At the one-shot HSE06 on r2SCAN+rVV10 orbitals and geometries level, a polar o-phase (Pca21) ZrO2 (111) film with 5 layers of metal ions and vacuum on both sides (P ∥ c, 6 H2O(ads) per face, 46 Å² cell) (remark: not checked against measurements; some molecules are loosely bound and turn easily; sensitive to the arrangement of H) shows a ΔIP vs. bare film (bulk VBM reference, mean of both surfaces) of -1.00 eV.
At the one-shot HSE06 on r2SCAN+rVV10 orbitals and geometries level, a free-standing Hf0.5Zr0.5O2 slab (parent phase: monoclinic P21/c, orientation: (-111), cation layers: 5) (Hf planes alternating with Zr planes, H2O coverage: 4 per 44 Å² cell on each face) (remark: not checked against measurements; some molecules are loosely bound and turn easily; sensitive to the arrangement of H) shows a ΔIP vs. bare film (bulk VBM reference, mean of both surfaces) of -1.65 eV.